{"compound": "KCuS", "space_group": "Pnma", "method": "DFT-r2SCAN", "mean atomic volume [Å³ per atom]": 29.4}
{"compound": "ScPt3B", "space_group": "P4mm", "method": "DFT-r2SCAN", "formation enthalpy [eV per atom]": -0.90}
{"compound": "CaOsSi3", "space_group": "I4mm", "system": "(103) surface plane", "method": "DFT-r2SCAN", "surface energy per unit area [J m⁻²]": 1.46}
{"compound": "In2O3: In2O3 with 1 F and 2 H added, structure f8e3c7", "method": "DFT-r2SCAN", "relative energy (starting structure = 0) [eV]": -0.97}
{"compound": "K2TiTeO6", "space_group": "Fm-3m", "method": "r2SCAN+rVV10", "mean atomic volume [Å³ per atom]": 11.8}
{"compound": "Ag2Si2O5", "space_group": "Ccc2", "method": "DFT-r2SCAN", "magnetic moment per atom [μB per atom]": 0.00}
{"compound": "RhPt4SnP", "space_group": "P4/mmm", "system": "(001) surface plane", "method": "DFT-r2SCAN", "WF [eV]": 5.58}
{"compound": "LaN", "space_group": "R3m", "method": "BEEF-vdW", "magnetic moment per atom [μB per atom]": 0.00}
{"compound": "La2GdAcO6", "space_group": "Pm", "method": "DFT-r2SCAN", "mean atomic volume [Å³ per atom]": 16.4}
{"compound": "CrFeP2", "space_group": "Pmn21", "method": "DFT-r2SCAN", "magnetic moment per atom [μB per atom]": 0.79}
{"compound": "LaBS3", "space_group": "Pna21", "system": "P_S", "method": "r2SCAN, against HSE06's band edges", "donor ionisation energy (EC − ED) [eV]": 1.98, "dopant acceptor level above the valence band maximum [eV]": 1.49, "energy separation between the deepest defect level and the nearest band edge [eV]": 1.49}
{"compound": "O1-LiTiS2", "method": "DFT-PBE", "mass density [g/cc]": 3.10, "energy above the convex hull of competing phases [meV per atom]": -22, "cohesive energy [eV per atom]": 4.70, "density of states at the Fermi level [per eV per atom]": 0.55}
{"compound": "Ca2AuSi", "space_group": "Amm2", "method": "DFT-r2SCAN", "mass density [g/cc]": 4.99, "energy above the convex hull of competing phases [meV per atom]": 82, "cohesive energy [eV per atom]": 3.71, "density of states at the Fermi level [per eV per atom]": 0.50}
{"compound": "KMo3Se3", "space_group": "P63/m", "system": "(21-30) surface plane", "method": "DFT-PBE", "remark": "perhaps lowered by a distortion", "surface energy per unit area [J m⁻²]": 0.17}
{"compound": "BaZnOSe", "space_group": "P63mc", "method": "DFT-r2SCAN", "mean atomic volume [Å³ per atom]": 23.0}
{"compound": "Rb2Ta3S6", "space_group": "P-62m", "system": "spin polarization neglected", "method": "r2SCAN+rVV10", "mass density [g/cc]": 6.22, "cohesive energy [eV per atom]": 5.51, "density of states at the Fermi level [per eV per atom]": 0.27}
{"compound": "CoP2", "space_group": "Pnnm", "method": "DFT-r2SCAN", "mean atomic volume [Å³ per atom]": 13.0}
{"compound": "CeThN2BrCl", "space_group": "P4mm", "method": "DFT-r2SCAN", "mean atomic volume [Å³ per atom]": 20.0}
{"compound": "InP (dopant: Cd, dopant density: 1.2×10¹⁵/cm³, applied strain: +0.52%)", "method": "VASP (r2SCAN)", "remark": "the next with an even envelope", "energy separation to the next level [meV]": 24.4}
{"compound": "LaPt2Sn", "space_group": "P63/mmc", "method": "DFT-r2SCAN", "calculated bandgap energy [eV]": 0.00}
{"compound": "Bi2O2S", "space_group": "Pnnm", "method": "DFT-r2SCAN", "mass density [g/cc]": 8.87, "energy above the convex hull of competing phases [meV per atom]": -29, "cohesive energy [eV per atom]": 3.68}
{"compound": "Hf5GaGe3", "space_group": "P63/mcm", "system": "compare: mixture", "method": "PBEsol against the same mixture", "E(compound) − E(competing-phase mixture) in PBEsol [meV per atom]": 34}
{"compound": "GaAl4Ge3Te4", "space_group": "Pmn21", "method": "r2SCAN+rVV10", "formation enthalpy [eV per atom]": -0.28}
{"compound": "Ba2AuO2Br", "space_group": "Immm", "method": "DFT-HSE06", "calculated bandgap energy [eV]": 3.86}